Computed values

[hybrid DFT (HSE06)] K2HfCl2I4 (C2/m), +2.4% uniaxial strain along [001]: calculated minimum direct band gap = 3.066 eV
[PET-OMAD-S (machine-learned potential)] CoGaGe (F-43m): GH = 48.51 GPa, aggregate Young's modulus Y (VRH) = 129.8 GPa, elastic constant C11 = 188.8 GPa, elastic constant C12 = 105.4 GPa, elastic constant C44 = 53.65 GPa, νH = 0.338